When CCHCCHO(ads) on Ru(10-15) is calculated with rev-vdW-DF2 (remark: this method missed its lab check), the formation energy taking CH4(g), H2O(g) and H2(g) as reference states is 3.60 eV.
When the gas-phase abstraction Pt(CH3)2(cod) + CH3 → Pt(cyclo[CH2CH2CHCHCH2CHCHCH])(CH3)2 + CH4 (cod: 1,5-cyclooctadiene) is calculated with r²SCAN-D4//ωB97X-D3(BJ) (remark: the same calculation in ωB97M-V missed its lab check on transition metals' reaction enthalpies), the enthalpy of reaction at 298 K is -69.3 kJ/mol.
We ran PBEsol on wurtzite-type GaN with yttrium substituted on 33.3% of the cation sites ((0001) epitaxial film, -1% biaxial strain, alloy modeled by one Ga32Y16N48 SQS, polarization reversal of 48 formula units along the lowest path found without constraints) (remark: not checked against measurements) and found that its polarization reversal barrier is 49.7 meV per formula unit.
When Si–Si bond rupture in aqueous medium with HF as the etching species (silicon represented by the cluster Si(OH)3–SiH3) (plus 4 explicit H2O, etchant conc. 1 M, proceeding associatively) is calculated with ωB97M-V/SMD//B3LYP-D4 (remark: this method missed its lab check), the E_elec(RC) rel. to isolated reactants is -44.2 kJ/mol, the ΔE_elec of TS1 (Si-F formation) vs. separated reactants is -14.5 kJ/mol, the ΔE_elec of the first intermediate (adduct) vs. separated reactants is -35.0 kJ/mol, the electronic energy of transition state 2, where the silicon–silicon bond breaks, relative to infinitely separated reactants is 7.9 kJ/mol, the ΔE_elec of INT2 (bond broken, new group on the center) vs. separated reactants is -5.8 kJ/mol and the electronic energy of TS3 (H transfer) relative to the separated reactants is 2.7 kJ/mol.
When V_O near the a-SiO2/1L-MoS2 interface (2.5 Å into the amorphous SiO2 from interface 1, total charge +1, reaction: Si-H-Si → Si-Si + H on a nearby anion) is calculated with r²SCAN+rVV10 (remark: one path at one site in one model; may include a change elsewhere in the stack; not checked against measurements), the E_a,fwd is 2.79 eV.
When a neutral vacant Mo site (Va_Mo) in molybdenum phosphide (MoP) (P-6m2, no. 187) is calculated with optB86b-vdW on r²SCAN geometries (remark: not checked against measurements), the formation energy referenced to bulk Mo is 2.24 eV.
When the 24 In atoms in a-InGaZnO4 at a low density of 5.24 g/cm³ (quenched, defect-free, sample ID 1) is calculated with r²SCAN (remark: not checked against measurements; a learned potential made the glass), the mean initial-state In 1s BE shift of the 18 atoms with 5 O nearest neighbors (vs. the overall In mean) is -0.01 eV and the mean initial-state In 1s BE shift of the 4 atoms with 6 O nearest neighbors (vs. the overall In mean) is -0.03 eV.
When the CoCl2/AlH3(N(CH3)3) thermal ALD process for CoAl on Al/Co-terminated CoAl(110) (doses: 10 Pa for 2 s then 100 Pa for 10 s, with 5 s purges) is calculated with a mean-field microkinetic model on rev-vdW-DF2 (worse than guessing on published processes) (remark: this model missed its lab check; growth from the precursor alone may be false; unlimited, CVD-like growth from an endless supply of gas, off the film's composition, with solid C favoured; the amount may depend on the film's assumed reach; the co-reactant alone keeps depositing its own metal; growth may be false, as a reactant would probably just condense), the net Al loading per cycle at T = 200 °C is 44000 atoms/nm² and the net Co loading per cycle at T = 200 °C is 52 atoms/nm².
When an α-In2Se3-like In2S3 homobilayer in AcBbA BcCaB registry (bottom layer tetrahedral side up, top layer tetrahedral side down) (stacking written from the bottom layer up, anion sites capitalized) is calculated with rev-vdW-DF2 (remark: not checked against measurements; a layer's own planes slip at some shifts, so it may keep its form only by symmetry), the valence band edge E_v relative to the vacuum above the top surface is -7.177 eV and the E_CBM w.r.t. the vacuum above the top surface is -6.280 eV.
We ran transition-state theory on ωB97M(2)//PBE0-D3(BJ) on the gas-phase reaction SnBr4 + HF → SnFBr3 + HBr (remark: not checked against measurements; the barrier from the reactants' complex may be much higher) and found that its log10 of the rate per molecule in s⁻¹ at a co-reactant partial pressure of 100 Pa and 200 °C is -5.4, its log10 of the rate per molecule in s⁻¹ at a co-reactant partial pressure of 100 Pa and 300 °C is -3.8 and its log10 of the rate per molecule in s⁻¹ at a co-reactant partial pressure of 100 Pa and 400 °C is -2.7.
We ran r²SCAN on r²SCAN+rVV10 geometries on a surface Rh atom (bonded to 9 Rh, and to P of the adsorbate; 0.2 Å above the adsorbate-free surface's top heavy atom) beside intact adsorbed PH3 on pristine Rh(111) (θ = 1.01 nm⁻²) (remark: at best metastable, as a reacted form is lower) and found that its Q_Bader of Rh (ground state) is -0.15 e and its final-state Bader charge of Rh, including the core-hole charge is -0.25 e.
When the gas-phase dissociative electron attachment e⁻ + AlMe3(NMe3) → AlMe2(NMe3)⁻ + CH3 is calculated with PBE0-D3(BJ)//ωB97X-D3(BJ) (remark: not checked against measurements), the thermodynamic threshold (T = 0 K) is 3.48 eV.
We ran r²SCAN+rVV10 with HSE06 band edges on a Zr atom occupying a Ge lattice site (Zr_Ge) in cristobalite-like germanium diselenide (I-42d, no. 122) (remark: a further charge may be stable) and found that its maximum stable charge state is 0.00 e and its lowest value of q among the stable charge states is -2 e.
When Ta at an interstitial site (Ta_i) in monoclinic hafnium oxide (P21/c, no. 14) (μ_tot(q = +5) = 0 μB, μ_tot(q = +4) = 1 μB) is calculated with HISS (remark: the same atoms are lower as another defect; an unsure charge correction; the host also self-traps holes; such values missed their lab check), the E_em^vert (h⁺ capture, initial q = +4) is 1.68 eV and the vertical optical transition energy for hole ionization at q = +5 is 3.71 eV.
When the reaction H* + H* → H2(g) (recombinative desorption) at two neighbouring top atoms (N-H and N-H) on AlN(000-1):H (3/4 ML H, 1.00 nm² supercell) is calculated with transition-state theory on r²SCAN+rVV10 (remark: this method missed its lab check on barriers; a spin crossing wasn't calculated; its electronic state is in doubt; the path was followed in a higher electronic state), the log10(k/s⁻¹) at 1100 °C is -4.0, the log10(k/s⁻¹) at 1350 °C is -1.1 and the log10(k/s⁻¹) at 1600 °C is 1.1.
When a single Al self-diffusion hop by the vacancy mechanism in Al4Ca (I4/mmm, no. 139) (hop from Wyckoff site 4d to 4e on the Al sublattice, length 2.65 Å, fractional displacement (0, 0.5, 0.14)) is calculated with RPBE (remark: not checked against measurements), the saddle-point energy relative to the initial state is 0.13 eV and the reverse barrier height E_b(reverse) is 0.02 eV.